| formula | symmetry | method | remark | result |
|---|---|---|---|---|
| rhombohedral Li4MnNp3Se8 | R-3m, rhombohedral | r²SCAN | - | field gradient Vzz (Mn) 0.13 ×10²¹ V/m²; field gradient's asymmetry (Mn) 0.00; quadrupole coupling size (Mn) 1.02 MHz; highest NQR line (Mn) 0.305 MHz |
| monoclinic RbLi2Be2F7 | P2_1/c, monoclinic | r²SCAN | - | hole mass (along b) 8.0 m_e; hole mass (along c) 14 m_e |
| tetragonal ordered ZrIn0.75Al0.25 | P4/mmm, tetragonal | r²SCAN | - | energy of formation -0.45 eV per atom |
| SrLaON | R3m | r²SCAN | - | mean Bader charge (Sr) 1.49 e; mean Bader charge (La) 1.86 e; mean Bader charge (O) -1.49 e; mean Bader charge (N) -1.86 e |
| orthorhombic Pt2Cu3Au3 | Immm, orthorhombic | r²SCAN | - | reflectance (450 nm) 57 %; reflectance (550 nm) 64 %; reflectance (633 nm) 66 %; reflectance (650 nm) 67 % |
| Sc4Ni2Ir | R-3m | r²SCAN | - | volume 17.8 Å³ per atom |
| monoclinic MgZnV2O6 | Cm, monoclinic | r2SCAN+U | - | other spins edge below the valence band top 1.56 eV; other spins edge above the conduction band bottom 0.72 eV |
| tetragonal TiNi6Cu | P4/mmm, tetragonal | r²SCAN | - | plasma frequency 3.84 eV; rms Fermi velocity 2.84 ×10⁵ m/s; resistivity times mean free path 11.0 ×10⁻¹⁶ Ω m²; lowest plasma frequency 3.71 eV; highest plasma frequency 4.10 eV; resistivity times mean free path along best axis 9.32 ×10⁻¹⁶ Ω m² |
| LaAu2 | P6/mmm | r²SCAN | - | elastic constant (C11) 143 GPa; elastic constant (C12) 124 GPa; elastic constant (C13) 53.7 GPa; elastic constant (C33) 83.7 GPa; elastic constant (C44) 18.4 GPa |
| orthorhombic MgAg3Sn | Cmcm, orthorhombic | r²SCAN | metallic, and in good metals electrons carry most of the heat | electronic thermal conductivity by Wiedemann Franz at 300 K 60 W/(m K); bulk over shear modulus 3.86; longitudinal sound speed 3.58 km/s; transverse sound speed 1.57 km/s; mean sound speed 1.77 km/s; Debye temperature 198 K; minimum lattice thermal conductivity 0.53 W/(m K) |
| tetragonal Ba2Au4Zn3Ge | P-4m2, tetragonal | r²SCAN | - | width of hyperbolic range 0.00 eV; mean interband ε2 from 800 to 2500 nm 45 |
| monoclinic La2YScS4 | P2/m, monoclinic | r²SCAN | - | width of hyperbolic range 0.00 eV; mean interband ε2 from 800 to 2500 nm 9.7 |